Calculated properties

ordered Ga0.25Al0.75P0.25Sb0.75 [Pm] | DFT-PBEsol (remark: doubtful) | hole effective mass mh* harmonically averaged over directions 0.309 m0
ordered TiRhSb0.5As0.5 [P-4m2] | DFT-PBEsol | hole effective mass mh* harmonically averaged over directions 0.636 m0 | arithmetic mean of the Voigt and Reuss shear moduli 60.31 GPa | Young's modulus E in the Hill approximation 161.1 GPa | elastic stiffness coefficient c11 249.0 GPa | elastic stiffness coefficient c12 109.9 GPa
Ga2AlP2N [Cm] | DFT (LDA) | hole effective mass mh* harmonically averaged over directions 0.480 m0 | arithmetic mean of the Voigt and Reuss shear moduli 60.93 GPa | Young's modulus E in the Hill approximation 155.4 GPa | νH 0.275 | Vickers hardness predicted by an empirical model 9.201 GPa
CaGa2Bi2O7 [R32] | PBEsol+D3(BJ) | hole effective mass mh* harmonically averaged over directions 2.813 m0
Ga4B3P7 [R3m] | DFT (LDA) | hole effective mass mh* harmonically averaged over directions 0.245 m0
ordered GeS0.4Se0.4Te0.2 [R3m] | DFT-PBEsol | hole effective mass mh* harmonically averaged over directions 0.204 m0 | arithmetic mean of the Voigt and Reuss shear moduli 30.60 GPa | Young's modulus E in the Hill approximation 76.01 GPa | elastic stiffness coefficient c11 117.6 GPa | elastic stiffness coefficient c12 27.32 GPa
ZrKO3 [C2/m] | DFT-PBEsol (remark: doubtful: two programs disagree under PBEsol) | hole effective mass mh* harmonically averaged over directions 2.692 m0
Li2RbAs [Fm-3m] | DFT (LDA) | hole effective mass mh* harmonically averaged over directions 0.237 m0
SnAg2Se2Te [Cmc2_1] | DFT-r2SCAN (remark: doubtful: the gap is so narrow that the bands may be inverted) | hole effective mass mh* harmonically averaged over directions 0.369 m0
MoRb2OBr5 [I4mm] | DFT (LDA) (remark: doubtful: the gap is so narrow that the bands may be inverted) | hole effective mass mh* harmonically averaged over directions 2.069 m0
ordered Sr0.5Ca0.5I1.5Br0.5 [C2/m] | rVV10 | hole effective mass mh* harmonically averaged over directions 0.733 m0 | arithmetic mean of the Voigt and Reuss shear moduli 7.11 GPa | Young's modulus E in the Hill approximation 18.34 GPa | largest normal-mode wavenumber at the simulation cell's Brillouin-zone center 193.4 cm⁻¹ | enthalpy of mixing ΔH_mix from the P2/m end members SrCaI4 and SrCaBr4 3.736 meV atom⁻¹ | νH 0.290
GaZnSbTe [R3m] | DFT-PBEsol | hole effective mass mh* harmonically averaged over directions 0.092 m0 | arithmetic mean of the Voigt and Reuss shear moduli 27.73 GPa | Young's modulus E in the Hill approximation 70.32 GPa | elastic stiffness coefficient c11 92.98 GPa | elastic stiffness coefficient c12 32.02 GPa